First-principles data

crystal; space group; system; method; V/N [A^3/atom]
RbBrCl2; R-3m, No. 166; -; r²SCAN; 30.6
Ti2Zr2TeSSe6; Pm, No. 6; 1/1 superlattice; r2SCAN+D3(BJ); 24.4
TaTi3; Pmmn, No. 59; -; GGA-PBEsol; 16.9
Zn2Si; Fm-3m, No. 225; -; PET-OMat-S (machine-learned potential); 17.2
Cs2PdSb2; Cmcm; -; SG4; 38.0
RhNiTa2; P2/m, No. 10; 2/2 superlattice; r²SCAN; 15.0
PbCaLi4P2H2; C2/m, No. 12; 2/2 superlattice; r²SCAN; 15.6
Ba2ZnHgO4; P2/m; 1 + 1 superlattice; r²SCAN; 23.2